Simulation summary

Q: What does DFT-HSE06 give for the (H_i + V_O) complex in zircon-type hafnium silicate (in its lowest form at each charge) (remark: not checked against measurements)?
A: The hydrostatic strain-induced shift in formation energy for charge state q = -1 at ΔV/V = -1.5%, with EF at the valence band maximum is -40 meV, the hydrostatic strain-induced shift in formation energy for charge state q = -1 at ΔV/V = +1.5%, with EF at the valence band maximum is 19 meV, the formation energy at -2% (001) biaxial strain relative to the unstrained crystal, charge state -1, Fermi level at the valence band maximum is -246 meV, the formation energy at +2% (001) biaxial strain relative to the unstrained crystal, charge state -1, Fermi level at the valence band maximum is 85 meV, the formation energy at -1% strain under [100] uniaxial stress relative to the unstrained crystal, charge state -1, energetically most favourable orientation, Fermi level at the valence band maximum is -104 meV and the formation energy at +1% strain under [100] uniaxial stress relative to the unstrained crystal, charge state -1, energetically most favourable orientation, Fermi level at the valence band maximum is -22 meV.

Task: estimate the LAK result for TiPdSi (space group Pnma, #62) (r2SCAN structure, axes b < a < c).
Answer: ballistic-limit conductance per cross-sectional area, current crossing the (111) plane 0.0741 ×10¹⁵ S/m²